transition-state theory on r2SCAN-D4//ωB97M-V run on gas-phase reaction Pb(OEt)4 → Pb(OH)(OEt)3 + C2H4 (remark: not checked against measurements) finished: log10 of the first-order rate coefficient at the high-pressure limit, in s⁻¹, at 200 °C = -9.4, log10 of the first-order rate coefficient at the high-pressure limit, in s⁻¹, at 300 °C = -5.3, log10 of the first-order rate coefficient at the high-pressure limit, in s⁻¹, at 400 °C = -2.4
scalar-relativistic r2SCAN run on an isolated pair of neutral Sc and Kr atoms, lowest electronic state found, classical scattering by the repulsive part of the potential, Sc striking Kr at rest, by laboratory energy (remark: not checked against measurements) finished: stopping cross section due to elastic nuclear collisions at 154 eV = 303 eV Å², stopping cross section due to elastic nuclear collisions at 461 eV = 527 eV Å², stopping cross section due to elastic nuclear collisions at 1536 eV = 858 eV Å², stopping cross section due to elastic nuclear collisions at 4609 eV = 1250 eV Å²
rev-vdW-DF2 run on H2O(ads) → OH(ads) + H(ads) on the Ir(211) surface (remark: not checked against measurements) finished: reaction energy E_rxn, non-interacting separate adsorbates = -0.73 eV
r2SCAN on HSE06 geometries run on beta-gallium oxide, V_Ga center, charge +1, spin 1, on the Ga site with 4 O at a mean 1.84 Å, about C1 symmetry, nucleus: Ga with 6 O at 1.90 to 2.12 Å, 1.97 Å from the atom with the most spin (remark: a lower, rearranged state exists; the state is in doubt) finished: ⁶⁹Ga quadrupole coupling constant = 17.3 MHz, ∫(ρ↑ − ρ↓) dV over the atom's Voronoi cell = -0.007 electrons
HSE06+D3(BJ)//r2SCAN+rVV10 run on a single O adatom on bare β-Si3N4(0001) (remark: not checked against measurements; the surface is metastable, as it has a lower form) finished: adatom binding energy relative to the free atom (negative = bound) = -3.680 eV
r2SCAN molecular dynamics run on clean Ru(0001), one impact of a neutral 15 eV Ar atom, incident perpendicular to a 0 K slab, targeted 0.1 Å from the middle of the widest opening between the top atoms, undeflected path passing 1.46 Å from one top Ru atom and 1.58 Å from another, depths positive below and negative above the uppermost host atom (remark: one trajectory, not a mean) finished: potential energy gain after 1.3 fs = -0.03 eV, potential energy gain after 8.9 fs = 0.00 eV, potential energy gain after 16.6 fs = 0.33 eV, potential energy gain after 24.4 fs = 1.68 eV, potential energy gain after 33.1 fs = 6.07 eV, potential energy gain after 39.9 fs = 10.75 eV
rev-vdW-DF2 run on Si(OEt)4 adsorbed on bare TiN(100), intact molecule, surface coverage 0.86 nm^-2 finished: d_min(O_ads-Ti_surf) = 2.12 Å
ωB97M-V//PBE0-D3(BJ) run on gas-phase reaction TaF5(OH2) → TaF5 + H2O (remark: not checked against measurements) finished: bond dissociation enthalpy at 298 K = 89.1 kJ mol⁻¹, Gibbs free energy of reaction at 298 K and 1 bar = 51 kJ mol⁻¹, Gibbs free energy of reaction at 500 K and 1 bar = 25 kJ mol⁻¹, Gibbs free energy of reaction at 700 K and 1 bar = 0.0 kJ mol⁻¹
r2SCAN-D4//ωB97X-D3(BJ) run on gas-phase SeH(SH) fragmenting into Se(SH) and atomic hydrogen (remark: not checked against measurements) finished: BDE at 0 K = 2.73 eV
r2SCAN+rVV10 run on polar orthorhombic (Pca21) Hf0.5Zr0.5O2 with Ti on 6.25% of the cation sites, (111) film at +3% biaxial strain, one quasi-random Hf15Zr15Ti2O64 cell finished: Z*(Ti), mean = 5.32 e, Z*(Hf), mean = 5.29 e, Z*(Zr), mean = 5.34 e, Z*(O), mean = -2.66 e
HSE06 + Boltzmann transport with a constant mean free path run on lanthanum iridium germanide (LaIrGe) (space group I41md, no. 109), relaxed using the r2SCAN functional (remark: the same calculation in r2SCAN missed its lab check) finished: initial slope dρ_H/dB of the ordinary Hall resistivity for B ∥ a at 295 K (negative if electron-like) = 2.51 ×10⁻¹⁰ m³/C, 295 K low-field ordinary Hall coefficient (B along c, electrons negative, holes positive) = -4.04 ×10⁻¹⁰ m³/C, ordinary R_H at 295 K (low-field limit, directional average, negative if electron-like) = 0.327 ×10⁻¹⁰ m³/C
PBE0-D3(BJ)/SMD//B3LYP-D4 run on the aqueous cleavage of the Si-Sn bond of SiH3-SnH3 (a cluster model of SiGeSn) by water, 3 further explicit waters, in pure water, direct path with no adduct (remark: this method missed its lab check) finished: ΔG_RC relative to isolated reactants (T = 25 °C) = 18.6 kJ mol⁻¹, free energy of TS1 with respect to the isolated reactants at 25 °C (Si–O bond forming, Si–Sn bond breaking, hydrogen transfer) = 73.8 kJ mol⁻¹, ΔG(INT) relative to isolated reactants (bond cleaved, new group on central atom, T = 25 °C) = 52.6 kJ mol⁻¹, G_rel of the 2nd TS (2 H transfers, T = 25 °C, zero at isolated reactants) = 67.4 kJ mol⁻¹, ΔG_PC relative to isolated reactants (T = 25 °C) = -19.9 kJ mol⁻¹